First-principles data

1. UCuSb2 (space group P4/nmm): LDA magnetic moment per atom 0.57 μB/atom
2. Rb2LiCoCl6 (space group P-3m1), neutral Cl vacancy, 30-atom cell: B1WC total magnetic moment per cell 9 μ_B, maximum site-projected spin moment 2.898 μ_B